DFT results

Calculations on a free-standing (100) film of 6 cation layers cut from polar orthorhombic (Pca21) Hf0.5Zr0.5O2 (polar axis c, Hf and Zr in alternate planes, with 1 × (O replaced by 2 Cl) on each face per 26 Å² cell) with HSE06 on r2SCAN+rVV10 geometries (remark: not checked against measurements; the k-mesh can miss a band edge) yield an electron affinity (positive polarization face) of 3.81 eV. Calculations on a free-standing (010) slab of nonpolar orthorhombic (Pbcn) ZrO2 with 8 cation layers (indices in the a, b, c = 5.0, 5.6, 5.2 Å setting, adsorbate-free) with one-shot HSE06 on r2SCAN+rVV10 orbitals and geometries (remark: not checked against measurements; the Pbcn crystal isn't quite a minimum; it may have no barrier to the lower form; only metastable; the k-mesh can miss a band edge) yield a χ (bulk CBM, two-surface average) of -0.42 eV. With one-shot HSE06 on r2SCAN+rVV10 orbitals and geometries, we obtain for a freestanding HfO2 membrane with (011) faces and 8 cation layers, derived from the monoclinic P21/c polymorph (with 1 × (2 N in place of 3 O) per side per cell, in-plane cell area 37 Å²) (remark: not checked against measurements; the k-mesh can miss a band edge) a mean electron affinity of the two faces of 1.32 eV.